Computed values

With PBEsol+DMFT, we obtain for V2W (space group Fd-3m) a largest paramagnetic-state d-shell local moment at long times of 0.068 Bohr magnetons and a maximum instantaneous local moment of a d shell of 1.832 Bohr magnetons.

Calculations on Fe6Si (space group R-3m) with PBEsol+DMFT yield a largest paramagnetic-state d-shell local moment at long times of 2.192 Bohr magnetons and a maximum instantaneous local moment of a d shell of 2.533 Bohr magnetons.

Calculations on Mn2FeCo (space group I4/mmm) with PBEsol+DMFT yield a largest paramagnetic-state d-shell local moment at long times of 0.845 Bohr magnetons and a maximum instantaneous local moment of a d shell of 2.211 Bohr magnetons.

Calculations on LaNi9Y2 (space group R-3m) with PBEsol+DMFT yield a largest paramagnetic-state d-shell local moment at long times of 0.155 Bohr magnetons, a maximum instantaneous local moment of a d shell of 1.021 Bohr magnetons and a mass enhancement m*/m of 1.591.